{"formula": "(101) surface of α-cristobalite SiO2 with 4.9 Q³ silanols per nm²", "case": "reaction O-Si(SiCl3)Cl2* + H2O + NH3 → O-Si(SiCl3)Cl(OH)* + NH3·HCl (co-reactant's ligand exchange; following O-H* + Si2Cl6 → O-Si(SiCl3)Cl2* + HCl; the grafted Si is bonded to one O of the surface; SiCl3 = trichlorosilyl), simulation box cross-sectional area: 1.63 nm2", "xc": "HSE06-D3(BJ)//r2SCAN+rVV10 with a ωB97M-V cluster correction", "remark": "not checked against measurements", "ΔE_coads, both molecules before reaction, negative if bound [eV]": -1.22, "ΔE (separated reactants → adsorbed products, before desorption) [eV]": -2.17}